r²SCAN+U gives barium manganese tetrafluoride (BaMnF$_4$) in Cmc2$_1$ a CBM effective mass of 0.57 mₑ. r²SCAN+rVV10 gives C$_{13}$H$_8$BrI$_2$NO in P$\bar{1}$ a CBM effective mass of 8.80 mₑ. r²SCAN+U+rVV10 gives manganese tetrafluoroborate (Mn(BF$_4$)$_2$) in C2/m a CBM effective mass of 28.00 mₑ. r²SCAN+U predicts that dimanganese trisulfate (Mn$_2$(SO$_4$)$_3$) in P2$_1$/c has a CBM effective mass of 15.00 mₑ. r²SCAN+rVV10 gives C16H19ClFN in P-1 a CBM effective mass of 5.20 mₑ. r²SCAN+rVV10 gives SiH2Se in Pnna a CBM effective mass of 0.74 mₑ. r²SCAN predicts that Al2(PO4)(OH)3 in C2/m has a CBM effective mass of 0.50 mₑ. r²SCAN+U+rVV10 predicts that Ag$_2$CdMnBr$_6$ in R3 has a CBM effective mass of 0.26 mₑ. r²SCAN predicts that Cu$_3$ScO$_6$ in Cmmm has a CBM effective mass of 2.60 mₑ. r²SCAN+rVV10 predicts that FrCuNpTe3 in Cmcm has a CBM effective mass of 4.10 mₑ. r²SCAN+rVV10 gives C$_5$H$_4$NI in Fdd2 a CBM effective mass of 1.80 mₑ. r²SCAN predicts that CeCdV$_2$O$_8$ in I$\bar{4}$m2 has a CBM effective mass of 36.00 mₑ.